First-principles data

Formula, Symmetry, System, Functional, Result
monoclinic Ni5Ga6, "C2/m, No. 12", "neutral V_Ni (site 2 of 3), 33-site supercell", r2SCAN, density of states within about 0.4 eV of the Fermi level 0.401 states/eV per atom
monoclinic BaSrSiO4, "P2_1/m, No. 11", "neutral V_Sr, 28-site supercell", LDA, net spin moment of the cell 2 μB; largest spin moment on one atom 0.541 μB